DFT results

a learned potential gives S-Ge-Sb glass (25 at.% Ge and 24 at.% Sb, balance S) a volumetric mass density of 3.862 g/cm³, an atomic number density ρ0 of 36.50 atoms/nm³ and a ⟨r⟩ of 2.776.

a learned potential predicts that amorphous As20S80 has a volumetric mass density of 2.457 g/cm³, an atomic number density ρ0 of 36.42 atoms/nm³ and a ⟨r⟩ of 2.197.

a learned potential gives aluminum tantalum oxide glass (Ta/(Al+Ta) = 0.45) a volumetric mass density of 5.327 g/cm³, an atomic number density ρ0 of 74.26 atoms/nm³ and an average cation coordination number of 4.922.

r2SCAN+rVV10 predicts that amorphous Si71K29 oxide (remark: a learned potential made the glass) has a volumetric mass density of 2.242 g/cm³, an elastic modulus of 39.8 GPa, an average cation coordination number of 4.72, a mean bond distance of 2.132 Å and an E_form of -2.84 eV/atom.

r2SCAN+rVV10 predicts that lanthanum zirconium tantalum oxide glass (Zr/(La+Zr+Ta) = 0.36, Ta/(La+Zr+Ta) = 0.14) (remark: a learned potential made the glass) has a volumetric mass density of 6.365 g/cm³, an elastic modulus of 101 GPa, an average cation coordination number of 6.69, a mean bond distance of 2.314 Å and an E_form of -3.65 eV/atom.

r2SCAN+rVV10 predicts that aluminum yttrium silicon oxide glass (Y/(Al+Y+Si) = 0.3, Si/(Al+Y+Si) = 0.25) (remark: a learned potential made the glass) has a volumetric mass density of 3.626 g/cm³, an elastic modulus of 107 GPa, an average cation coordination number of 4.89, a mean bond distance of 1.971 Å and an E_form of -3.36 eV/atom.

r2SCAN+rVV10 gives Si-Ti-O glass (cation ratio Si:Ti = 75:25) (remark: a learned potential made the glass) a volumetric mass density of 2.436 g/cm³, an elastic modulus of 63.3 GPa, an average cation coordination number of 4.12, a mean bond distance of 1.676 Å and an E_form of -3.03 eV/atom.

r2SCAN+rVV10 predicts that ZrLaON glass (29.6 at.% Zr, 10.4 at.% La, 30 at.% O and 30 at.% N) (remark: a learned potential made the glass) has a volumetric mass density of 5.765 g/cm³, an elastic modulus of 125 GPa, an average cation coordination number of 5.93, a mean bond distance of 2.266 Å and an E_form of -2.63 eV/atom.